DFT results

Formula  Symmetry  Method  Result
Fe$_{2}$RhGa  F$\bar{4}$3m  r²SCAN  Fe 3d partial density of states at the Fermi level per eV per Fe atom 0.92; Rh 4d partial density of states at the Fermi level per eV per Rh atom 0.66; Ga 4s partial density of states at the Fermi level per eV per Ga atom 0.026; Ga 4p partial density of states at the Fermi level per eV per Ga atom 0.26
RbSn$_{2}$Br$_{5}$  I4/mcm  r2SCAN+rVV10  hole effective mass m$_{h}$* in the (001) plane 2.1 m0; m$_{h}$* along c 2.1 m0